Formula & System & Functional & Remark & Result \\
\hline
isolated neutral Si–In diatomic system & lowest electronic state found, spin-unrestricted & scalar-relativistic r²SCAN & - & excess of α over β electrons at an interatomic distance of 1.2 Å 1; excess of α over β electrons at an interatomic distance of 1.3 Å 1; excess of α over β electrons at an interatomic distance of 1.4 Å 1; excess of α over β electrons at an interatomic distance of 1.5 Å 1; excess of α over β electrons at an interatomic distance of 1.6 Å 1; excess of α over β electrons at an interatomic distance of 1.8 Å 1 \\
isolated neutral Os–Bi diatomic system & lowest electronic state found, spin-unrestricted & scalar-relativistic MP2 & unlike r2SCAN's & excess of α over β electrons at an interatomic distance of 0.45 Å 3 \\
isolated neutral Mn–Y diatomic system & lowest electronic state found, spin-unrestricted & scalar-relativistic r²SCAN & - & excess of α over β electrons at an interatomic distance of 0.25 Å 2; excess of α over β electrons at an interatomic distance of 0.3 Å 4; excess of α over β electrons at an interatomic distance of 0.35 Å 4; excess of α over β electrons at an interatomic distance of 0.4 Å 4; excess of α over β electrons at an interatomic distance of 0.5 Å 2; excess of α over β electrons at an interatomic distance of 0.6 Å 0.00 \\
isolated neutral Ne–Tc diatomic system & lowest electronic state found, spin-unrestricted & scalar-relativistic MP2 & unlike r2SCAN's & excess of α over β electrons at an interatomic distance of 1.6 Å 5 \\
isolated neutral Mn–Tc diatomic system & lowest electronic state found, spin-unrestricted & scalar-relativistic MP2 & unlike r2SCAN's & excess of α over β electrons at an interatomic distance of 0.5 Å 0.00; excess of α over β electrons at an interatomic distance of 1.2 Å 0.00 \\
an isolated pair of neutral P and Ru atoms & lowest electronic state found, spin-unrestricted & scalar-relativistic LDA & unlike r2SCAN's & excess of α over β electrons at an interatomic distance of 0.4 Å 1; excess of α over β electrons at an interatomic distance of 0.6 Å 1; excess of α over β electrons at an interatomic distance of 0.7 Å 1; excess of α over β electrons at an interatomic distance of 0.9 Å 1; excess of α over β electrons at an interatomic distance of 2 Å 1 \\
isolated neutral K–Hf diatomic system & lowest electronic state found, spin-unrestricted & scalar-relativistic Hartree-Fock & unlike r2SCAN's & excess of α over β electrons at an interatomic distance of 0.45 Å 3; excess of α over β electrons at an interatomic distance of 0.5 Å 3; excess of α over β electrons at an interatomic distance of 0.8 Å 3; excess of α over β electrons at an interatomic distance of 0.9 Å 3; excess of α over β electrons at an interatomic distance of 1 Å 5; excess of α over β electrons at an interatomic distance of 1.1 Å 3 \\
isolated neutral Na–P diatomic system & lowest electronic state found, spin-unrestricted & scalar-relativistic r²SCAN & - & excess of α over β electrons at an interatomic distance of 1.8 Å 2; excess of α over β electrons at an interatomic distance of 2 Å 2; excess of α over β electrons at an interatomic distance of 2.2 Å 2; excess of α over β electrons at an interatomic distance of 2.4 Å 2 \\
an isolated pair of neutral Sc and Tc atoms & lowest electronic state found, spin-unrestricted & scalar-relativistic PBE0 & unlike r2SCAN's & excess of α over β electrons at an interatomic distance of 0.4 Å 2 \\
an isolated pair of neutral Pd and Te atoms & lowest electronic state found, spin-unrestricted & scalar-relativistic PBE0 & unlike r2SCAN's & excess of α over β electrons at an interatomic distance of 0.5 Å 2 \\
isolated neutral Ne–Hf diatomic system & lowest electronic state found, spin-unrestricted & scalar-relativistic LDA & unlike r2SCAN's & excess of α over β electrons at an interatomic distance of 0.7 Å 0.00; excess of α over β electrons at an interatomic distance of 0.9 Å 2; excess of α over β electrons at an interatomic distance of 1 Å 2; excess of α over β electrons at an interatomic distance of 1.1 Å 2; excess of α over β electrons at an interatomic distance of 1.2 Å 2; excess of α over β electrons at an interatomic distance of 1.3 Å 2 \\
isolated neutral He–In diatomic system & lowest electronic state found, spin-unrestricted & scalar-relativistic CCSD(T) & unlike r2SCAN's & excess of α over β electrons at an interatomic distance of 0.35 Å 1; excess of α over β electrons at an interatomic distance of 0.4 Å 1; excess of α over β electrons at an interatomic distance of 0.45 Å 1; excess of α over β electrons at an interatomic distance of 0.5 Å 1; excess of α over β electrons at an interatomic distance of 0.6 Å 1 \\
isolated neutral Ca–Ga diatomic system & lowest electronic state found, spin-unrestricted & scalar-relativistic PBE0 & unlike r2SCAN's & excess of α over β electrons at an interatomic distance of 1 Å 1; excess of α over β electrons at an interatomic distance of 2.6 Å 1 \\
isolated neutral Ar–Rb diatomic system & lowest electronic state found, spin-unrestricted & scalar-relativistic r²SCAN & spin-contaminated, so the true ground state's may differ & excess of α over β electrons at an interatomic distance of 1.3 Å 1 \\
isolated neutral Ge–Cs diatomic system & lowest electronic state found, spin-unrestricted & scalar-relativistic LDA & unlike r2SCAN's & excess of α over β electrons at an interatomic distance of 0.5 Å 3 \\
isolated neutral C–Hf diatomic system & lowest electronic state found, spin-unrestricted & scalar-relativistic ωB97M-V & unlike r2SCAN's & excess of α over β electrons at an interatomic distance of 1.3 Å 0.00 \\
isolated neutral Ca–Mo diatomic system & lowest electronic state found, spin-unrestricted & scalar-relativistic Hartree-Fock & unlike r2SCAN's & excess of α over β electrons at an interatomic distance of 2.2 Å 6; excess of α over β electrons at an interatomic distance of 2.4 Å 6 \\
isolated neutral Xe–Tl diatomic system & lowest electronic state found, spin-unrestricted & scalar-relativistic r²SCAN & - & excess of α over β electrons at an interatomic distance of 0.9 Å 1; excess of α over β electrons at an interatomic distance of 1 Å 1; excess of α over β electrons at an interatomic distance of 1.1 Å 1; excess of α over β electrons at an interatomic distance of 1.2 Å 1; excess of α over β electrons at an interatomic distance of 1.3 Å 1; excess of α over β electrons at an interatomic distance of 1.4 Å 1 \\
an isolated pair of neutral Ar and Ge atoms & lowest electronic state found, spin-unrestricted & scalar-relativistic r²SCAN & - & excess of α over β electrons at an interatomic distance of 1.1 Å 2; excess of α over β electrons at an interatomic distance of 1.2 Å 2; excess of α over β electrons at an interatomic distance of 1.3 Å 2; excess of α over β electrons at an interatomic distance of 1.4 Å 2; excess of α over β electrons at an interatomic distance of 1.5 Å 2; excess of α over β electrons at an interatomic distance of 1.6 Å 2 \\
an isolated pair of neutral Ca and I atoms & lowest electronic state found, spin-unrestricted & scalar-relativistic r²SCAN & - & excess of α over β electrons at an interatomic distance of 2 Å 1; excess of α over β electrons at an interatomic distance of 2.2 Å 1; excess of α over β electrons at an interatomic distance of 2.4 Å 1 \\
an isolated pair of neutral Cl and Lu atoms & lowest electronic state found, spin-unrestricted & scalar-relativistic PBE0 & unlike r2SCAN's & excess of α over β electrons at an interatomic distance of 1 Å 2 \\
isolated neutral Co–Rb diatomic system & lowest electronic state found, spin-unrestricted & scalar-relativistic r²SCAN & - & excess of α over β electrons at an interatomic distance of 0.25 Å 2; excess of α over β electrons at an interatomic distance of 0.3 Å 2; excess of α over β electrons at an interatomic distance of 0.35 Å 0.00; excess of α over β electrons at an interatomic distance of 0.4 Å 4; excess of α over β electrons at an interatomic distance of 0.45 Å 4; excess of α over β electrons at an interatomic distance of 0.5 Å 2 \\
isolated neutral S–Hf diatomic system & lowest electronic state found, spin-unrestricted & scalar-relativistic CCSD(T) & less sure, as one determinant describes the pair poorly; unlike r2SCAN's & excess of α over β electrons at an interatomic distance of 1.1 Å 2 \\
isolated neutral Si–Au diatomic system & lowest electronic state found, spin-unrestricted & scalar-relativistic r²SCAN & - & excess of α over β electrons at an interatomic distance of 1.2 Å 1; excess of α over β electrons at an interatomic distance of 1.3 Å 1; excess of α over β electrons at an interatomic distance of 1.4 Å 1; excess of α over β electrons at an interatomic distance of 1.5 Å 1; excess of α over β electrons at an interatomic distance of 1.6 Å 1; excess of α over β electrons at an interatomic distance of 1.8 Å 1 \\